{"compound": "ordered HfTe0.5S1.5", "space_group": "P-3m1, No. 164", "method": "rev-vdW-DF2", "heat of formation [eV/atom]": -1.41}
{"compound": "BiPbCsBr6", "space_group": "P312, No. 149", "method": "r²SCAN+rVV10", "volume per atom [A^3/atom]": 42.0}
{"compound": "Ni2NaGeO6", "space_group": "C2/m, No. 12", "system": "compare: mixture", "method": "PBE against the same mixture", "formation energy from competing phases (GGA-PBE) [meV atom⁻¹]": -14}
{"compound": "Cr2Mn3S6", "space_group": "P-3m1, No. 164", "method": "DFT-r2SCAN", "density [g/cm3]": 3.89, "decomposition energy (negative if stable) [meV atom⁻¹]": 100, "cohesive energy of the solid [eV/atom]": 4.14}